Calculated properties

compound & space group & case & method & remark & result \\
\hline
initially bare Ru(10-10), after adsorbing 8.7 I per nm² & - & removal of one surface atom as RuI4(g), 0.92 nm² cell & r2SCAN+rVV10 & not checked against measurements; an upper bound; its electronic state is in doubt; r2SCAN+rVV10's magnetism here may be an artefact & lowest removal energy found among the sites, with any ligands supplied by the surface 7.68 eV \\
amorphous gallium-zinc oxide (1:5 Ga:Zn) & - & Ga atom (bonded to 4 O at 1.82 to 1.89 Å) (the lower in coupling of 2 such), quenched, defect-free, sample ID 5 & DFT (r2SCAN) & such values missed their lab check; a learned potential made the glass & C_Q(⁷¹Ga) -13.7 MHz; quadrupolar asymmetry parameter η$_{Q}$ 0.66 \\
thermal ALD growth of Rh on the Rh(111) surface by alternating pulses of (η5-C5H4Et)Rh(CO)2 and (CH3)2NNH2 & - & doses: 10 Pa for 2 s then 100 Pa for 10 s, with 5 s purges & a mean-field microkinetic model on RPBE//rev-vdW-DF2 (worse than guessing on published processes) & this model missed its lab check; the model has no sink for the precursor's carbon, so any that stays limits growth; unlimited, CVD-like growth from an endless supply of gas, with solid C favoured & net Rh growth per cycle at 200 °C 12 atoms/nm²; net Rh growth per cycle at 300 °C 300 atoms/nm² \\
OH-terminated α-cristobalite SiO$_{2}$(101) with 4.9 single Si-OH groups per nm² & - & band of the Si-O stretch of OH bonded to Si (mixed with the bend of OH bonded to Si; motion of the slab's own bonds; 8 modes per cell) at the reacting site before the step O-H* + MoCl5 → O-MoCl4* + HCl, cell area 1.6 nm² & DFT-PBEsol & not checked against measurements & surface-normal component of the infrared intensity per cell 510 km/mol \\
cubic Sc2O3 & Ia-3 & Br on O's site & hybrid DFT (HSE06) & this method missed its lab check on levels & no-phonon line energy for hole trapping by the defect in charge state 0 5.01 eV; Franck–Condon shift for hole capture at charge 0 1.08 eV; mean phonon energy ħω for hole capture at q = 0 62 meV; HR factor S, lower limit (h⁺ capture, charge state 0) 17.4; classical barrier height E$_{b}$ for nonradiative h⁺ capture at q = 0 3.55 eV; PL peak position for radiative hole capture by the 0 charge state 3.92 eV \\
bare Mo(110) & - & surface Mo atom (bonded to 10 Mo, and to F of the adsorbate; 0.2 Å above the adsorbate-free surface's top heavy atom; one of 3 alike) beside intact adsorbed TiF4, coverage 0.89 per nm² & r2SCAN on r2SCAN+rVV10 geometries & - & Bader effective charge of molybdenum in the ground state 0.28 e; final-state Bader charge of Mo, including the core-hole charge -0.15 e; peak-to-peak variation of the initial-state molybdenum 3d5/2 shift among like atoms 0.20 eV \\
hydroxylated α-Al2O3(0001), with 15.3 bridging OH per nm² & - & band of the symmetric Al-O stretch of OH bonded to two Al (one mode per cell) at the reacting site after the step O-H* + (O)2HfCl2* → (O)3HfCl* + HCl (earlier: HfCl4 binds at O-H and loses Cl as HCl, then the grafted group loses Cl as HCl to another O-H), 1.4 nm² cell & rev-vdW-DF2 & not checked against measurements; the product may have lower forms; less sure, as it couples to atoms that were held & surface-normal component of the infrared intensity per cell 12 km/mol \\
GaN(0001), with three Cl for every four top Ga atoms & - & reaction Ga* + Cl* + CH3SH(g) → Ga(SCH3)* + HCl(g) at a top Ga atom (originally bonded to 3 N and 2 Cl), 1.05 nm² cell & RPBE//r2SCAN+rVV10 & not checked against measurements; the polar slab has an unscreened field & reaction energy of the ligand's uptake 0.11 eV \\
Si–N scission in SiCN by F⁻(aq) with NH$_{4}$⁺(aq) (cluster model: Si(CH$_{2}$SiH$_{3}$)(OH)$_{2}$-NHSiH$_{3}$) & - & 3 additional explicit water molecules, 1 M preassociated etchant, associative pathway & ωB97M-V/SMD//B3LYP-D4 & this method missed its lab check; ωB97M-V's Si-N barriers are far below those from measured etch rates & gas-phase electronic contribution to the activation free energy at 25 °C -65.3 kJ mol⁻¹; ΔΔG‡_solv (continuum model, 25 °C) 54.6 kJ mol⁻¹; zero-point component ΔE$_{ZPE}$ of the Gibbs activation energy at 25 °C 4.0 kJ mol⁻¹; thermal enthalpy contribution to the Gibbs free energy of activation at 25 °C -1.9 kJ mol⁻¹; contribution of the entropy of activation to ΔG‡ at 25 °C (−TΔS‡) 60.0 kJ mol⁻¹ \\
diffusion of the F interstitial or interstitialcy along the Σ5 (310)[001] symmetric tilt grain boundary in rock-salt TiN & - & - & DFT-PBEsol & not checked against measurements & energy barrier to migration along [001] 2.25 eV \\
ferroelectric orthorhombic hafnium oxide & - & La–F defect pair (LaHf–FO), charge -1, spin 1/2, on the O site with 3 Hf at a mean 2.10 Å, about C1 symmetry, nucleus: Hf with 6 O at 2.07 to 2.40 Å and 1 F at 2.15 Å, with the most spin & r2SCAN on HSE06 geometries & this charge is never the stable one; the electron may be partly the host's own & net spin within the atom's Voronoi cell 0.269 electrons \\
interstitial C defect in the near-interface region of an Al$_{2}$O$_{3}$/4H-SiC(0001) stack & - & 4.0 Å into the amorphous Al2O3 from interface 2, the C face, (000-1), of 4H-SiC against Al2O3, bonded to 1 Al + 2 O at charge +2, bonded to 5 Al at charge -4, Fermi level at the VBM of 4H-SiC, against graphite & hybrid DFT (HSE06) & one site in one model; includes a wider rearrangement of the stack; not converged with the cell's size; not checked against measurements & defect formation energy in charge state -2 8.14 eV \\
H-terminated Ge(001)-(2×1) & - & reaction SiH2Cl2(g) + H* → SiHCl2* + H2(g) (exchange with a surface group; the two bonds swap partners) at a surface Sn atom next to Ge, 2.56 nm² surface cell & ωB97M-V//r2SCAN+rVV10 & not checked against measurements & adsorption energy before reaction (negative if bound) -0.34 eV; reaction energy after desorption of the gaseous product, relative to the separated reactants -0.40 eV; E$_{rxn}$ with the gaseous product still adsorbed, relative to the separated reactants -0.48 eV; desorption energy of the gaseous product 0.09 eV \\
the gas-phase ligand exchange TaH3Cp2 + Al(CH3)3 → TaH2(CH3)Cp2 + AlH(CH3)2 & - & - & PBE0-D3(BJ)//ωB97X-D3(BJ) & not checked against measurements & activation enthalpy ΔH‡ at 298 K for the singlet pathway from isolated reactants 104.1 kJ mol⁻¹ \\
[La(SO$_{4}$)$_{2}$(H$_{2}$O)$_{7}$]⁻(aq) & - & capped square antiprismatic, singlet, ligand bound by 2 sulfuryl O; ligand, in any protonation state: sulfate & B3LYP-D4/C-PCM with 12 explicit outer waters & - & mean La–O distance to the ligand's sulphuryl O 2.590 Å; mean La–O(water) bond distance 2.689 Å; hydrogen-bond number N$_{HB}$ (donor: solute, acceptor: outer waters) 9; number of H-bonds accepted by the solute from the outer waters 12 \\
(CH3)2NNH2* → CH3N(CH2)NH2* + H* step on iridium(111) carrying 2.5 preadsorbed N,N'-dimethylacetamidinate (Me-amd) ligands per nm² & - & 1.61 nm² cell, Me-amd: N,N'-dimethylacetamidinate & optB88-vdW//rev-vdW-DF2 & the same calculation in rev-vdW-DF2 missed its lab check on clean surfaces' barriers & E$_{a}$ from the adsorbed reactant 0.87 eV \\
silicon carbodiimide nitride (Si$_{2}$CN$_{4}$) & No. 41 & Y substituting for C (YC) & r2SCAN with HSE06 band edges & an unsure finite-size correction; less sure for a partly filled d or f shell; the host's gap may be too narrow; this method missed its lab check & (+2/+3) triple donor level above the valence band 1.09 eV; (+2/+3) triple donor level below the conduction band 4.68 eV \\
gaseous V(NtBu)Br2 & - & name: dibromo(tert-butylimido)vanadium & ωB97M-V//ωB97X-D3(BJ) & not checked against measurements & adiabatic electron affinity 2.54 eV \\
cleavage by F⁻ in water of the Si–N bond of a corner Si(OH)-NH unit in the silicon nitride cage cluster Si$_{4}$(NH)$_{6}$ with its remaining corners capped by H & - & 3 extra explicit H2O, [etchant] = 1 M, associative pathway & ωB97M-V/C-PCM//B3LYP-D4 & this method missed its lab check; the change with temperature is unreliable; ωB97M-V's Si-N barriers are far below those from measured etch rates & common logarithm of the transition-state theory (TST) rate per bond per second in 1 molar etchant at 80 °C 2.7 \\
amorphous HfO$_{2}$ capacitor with W(110) electrodes and 6.2 excess O atoms per nm² & - & Hf atom (bonded to 6 O at 2.05 to 2.42 Å and 1 N at 2.10 Å; bonded to the added N; 3.0 Å into the amorphous HfO2 from the electrode's outer plane) at N on O's site (1.3 Å outside the electrode's outer plane) in a stack & PBEsol ΔSCF on r2SCAN geometries & atoms' shifts narrowly missed their lab check; one small model of the interface; the stack has a lower, rebuilt form; a final state screened by an electron from the metal, up to 1 eV under the poorly screened one; the oxide's binding energies are probably too high & Hf 4f chemical shift with respect to HfF$_{4}$ vapour (solid's binding energy from the Fermi level, vapour's from the vacuum level) -9.09 eV \\
copper dialuminide (CuAl$_{2}$) & No. 140 & interstitial N paired with Ti substituting for Al, θ phase, supercell of 96 sites, pair separation 3.74 Å, 1 common host neighbour, N coordinated by 4 Al & DFT (r2SCAN) & - & minimum N-Al distance 1.88 Å \\
adsorbate-free Au(111) surface & - & ordered monolayer of the thiol C11H24OS (R-SH → RS* + ½ H2, R = 11-hydroxyundecyl), 2-molecule cell, 3.92 molecules/nm² & r2SCAN+rVV10 on rev-vdW-DF2 geometries & not checked against measurements; without the metal adatoms that real thiolates bind; without the herringbone reconstruction & average reaction energy per adsorbate (uncoated surface and gas as reference, negative = favourable) -1.57 eV \\
adsorbate-free Pt(111) surface & - & ordered monolayer of the phosphonic acid C18H39O3P (R-PO(OH)2 → RPO3H* + ½ H2, R = octadecyl), 1-molecule cell, 5 molecules/nm² & rev-vdW-DF2 & not checked against measurements & bare-surface work function Φ$_{0}$ 5.99 eV \\
amorphous In-Zn oxide (In:Zn = 2:1) & - & O atom (bonded to 3 In and 1 Zn at 2.04 to 2.24 Å), defect-free, quenched sample 8 & HSE06 on r2SCAN geometries & such values missed their lab check; a learned potential made the glass & oxygen-17 quadrupolar coupling C_Q 1.46 MHz \\
Pt(CH$_{3}$)$_{2}$(CO)$_{2}$ adsorbed on Si-terminated PtSi(011) (axes b < a < c) precovered with 5.7 Cl per nm² & - & surface cell area 1.58 nm² & RPBE//rev-vdW-DF2 & the same calculation in rev-vdW-DF2 missed its lab check on clean surfaces; the surface itself rearranges & ΔE$_{ads}$ (negative for stable adsorption) 0.22 eV \\
decomposition of IrCl(CO)$_{3}$* to Ir(CO)$_{3}$* + Cl* over Al/Ir-terminated IrAl(110) in the presence of preadsorbed atomic hydrogen (7.8 atoms/nm²) & - & surface cell area 1.02 nm² & optB88-vdW//rev-vdW-DF2 & the same calculation in rev-vdW-DF2 missed its lab check on clean surfaces' barriers; a bond is so stretched that an adsorbate may be little more than its pieces; an adsorbed state may be short-lived & E$_{a}$ from the adsorbed reactant 0.23 eV \\
Pd$_{2}$Al$_{3}$ & No. 164 & - & RPBE on rescaled r2SCAN geometries & not checked against measurements & area-normalised bulk conductance in the ballistic limit ([1$\bar{1}$00] direction, 300 K) 0.560 ×10¹⁵ S/m² \\
surface reaction SiI$_{3}$OH(ad) → SiI$_{3}$(ad) + OH(ad) on Si-terminated MoSi$_{2}$(10$\bar{1}$1) (hexagonal phase) & - & - & rev-vdW-DF2 & not checked against measurements; the surface itself rearranges; an adsorbate has partly split & ΔE$_{rxn}$ (species adsorbed separately) -1.13 eV \\
the reaction Co(acac)3* → Co(acac)2* + acac* on Si-terminated CoSi2(111) precovered with 6.1 H per nm² & - & 1.49 nm² cell, acac: acetylacetonate & optB88-vdW//rev-vdW-DF2 & the same calculation in rev-vdW-DF2 missed its lab check on clean surfaces' barriers; DFT didn't follow the whole path & E$_{a}$ from the adsorbed reactant 0.79 eV; E$_{TS}$ − E(gas-phase reactant) -0.11 eV \\
In_Hf defect near the interface between amorphous HfO$_{2}$ and the amorphous In$_{3}$GaZn$_{2}$O$_{8}$ beneath it & - & at a depth of 5.7 Å in amorphous HfO$_{2}$ from interface 1, 6-fold coordinated by O & DFT (r2SCAN) & one site in one model; shallow levels aren't counted & only stable charge state within the gap of amorphous In$_{3}$GaZn$_{2}$O$_{8}$ -1 e \\
F on S's site in free-standing monolayer GeS (puckered) & - & - & hybrid DFT (HSE06) & such sites, shapes and spins missed their lab check & μ$_{spin}$, net, at charge +1 0.0 Bohr magnetons; d$_{min}$(F–Ge) in charge state +1 2.01 Å; F Bader charge, charge state +1 -0.80 e; μ$_{spin}$, net, at charge 0 1 Bohr magnetons; d$_{min}$(F–Ge) in charge state 0 1.80 Å; F Bader charge, charge state 0 -0.79 e \\
transition state of the gas-phase abstraction Ir(Me-amd)(CO)2 + CH3 → Ir(CH3NC(CH3)NCH2)(CO)2 + CH4 & - & doublet path; Me-amd: N,N'-dimethylacetamidinate & ωB97X-D3(BJ) & - & d(C–H) of the breaking bond 1.27 Å; Mayer bond order of the breaking C–H bond 0.61; forming C–H bond length 1.46 Å; Mayer bond order of the developing carbon–hydrogen bond 0.43 \\